WC predicts that Cl4 Cs2 In1 K1 (Cm, monoclinic) has a harmonic average of the effective mass of holes over crystal directions of 0.543 m0.
DFT-HSE06 predicts that Ru1 Y1 Zn4 (F4̄3m, cubic) has a density of states within about 0.2 eV of the Fermi energy of 0.351 states/eV per atom, an arithmetic mean of the Voigt and Reuss shear moduli of 65.13 GPa, a VRH-averaged elastic modulus E of 164.2 GPa, a c11 of 198.8 GPa, a c12 of 72.26 GPa and a c44 of 66.41 GPa.
r²SCAN+D3(BJ) predicts that Br1 Sb1 Se1 (P6₃mc, hexagonal) has a V/N of 29.9 Å³ per atom.
DFT-r2SCAN predicts that In1 Nb2 O6 (C2/m, monoclinic) (external pressure of 4 GPa) has an a of 9.943 Å, a unit-cell edge length b of 3.771 Å, a lattice constant c of 6.911 Å, a mass density of 5.684 g cm⁻³, an average distance from each atom to its closest neighbor of 1.924 Å and a d_min(Nb–first shell) of 1.870 Å.
DFT-r2SCAN gives Lu1 Mg2 O6 Ta1 (R3, rhombohedral) a bulk modulus B0 of 162 GPa.
PBEsol+DMFT predicts that Rh3 V1 (Pm3̄m, cubic) (+2.4% isotropic strain within the (111) plane) has a highest long-lived on-site d-electron moment in the paramagnetic (PM) phase of 0.176 μ_B, a largest instantaneous d-electron local moment of 1.880 μ_B and a quasiparticle mass enhancement of 1.217.
DFT-HSE06 predicts that Nb1 W1 (I4₁/amd, tetragonal) has a calculated bandgap of 0.00 eV.
DFT-PBEsol gives ordered In₀.₇₅Ga₀.₂₅As (I4/mmm, tetragonal) (+0.8% isotropic strain within the (001) plane) a V/N of 22.0 Å³ per atom.
DFT-r2SCAN gives Ge2 Hf1 Ru4 Si2 Zr2 (Immm, orthorhombic) an a of 3.850 Å, a unit-cell edge length b of 6.871 Å, a lattice constant c of 13.25 Å, a mass density of 9.158 g cm⁻³ and an average distance from each atom to its closest neighbor of 2.535 Å.
DFT-r2SCAN gives Se2 Te2 Ti1 Zr1 (P3̄m1, trigonal) a calculated bandgap of 0.00 eV.
DFT-HSE06 predicts that Au1 Cd1 Pd2 Zn1 (Cmcm, orthorhombic) has a calculated bandgap of 0.00 eV.
MS2 gives Al3 As2 Ga1 P2 (Cmm2, orthorhombic) (remark: doubtful: it includes the strain energy of another functional's geometry) an energy per atom referenced to the Amm2 atomic arrangement of -0.059 meV per atom.